| formula | space group | theory | shortest distance from P to its first shell of neighbours [Å] | longest distance from P to its first shell of neighbours [Å] |
|---|---|---|---|---|
| PdZnP₄ | Pc | DFT-PBEsol | 2.209 | 2.440 |
| ordered Al₀.₂₅In₀.₇₅P₀.₂₅As₀.₇₅ | Pm | DFT-PBE | 2.396 | 2.601 |
| ordered GaP₀.₅Sb₀.₂₅As₀.₂₅ | Cm | DFT-PBEsol | 2.342 | 2.429 |
| ordered AlP₀.₅As₀.₅ | Cm | DFT-PBE | 2.382 | 2.405 |
| monoclinic tungsten diphosphide | - | DFT-PBEsol | 2.188 | 2.773 |
| In₃NPAs | Cm | DFT-PBE | 2.554 | 2.589 |
| ordered Ga₀.₇₅Al₀.₂₅P | Cm | DFT-PBE | 2.377 | 2.396 |
| manganese thiophosphate | C2/m | rev-vdW-DF2 | 2.044 | 2.210 |
| ordered In₀.₇₅Ga₀.₂₅P | Cm | DFT-PBE | 2.418 | 2.601 |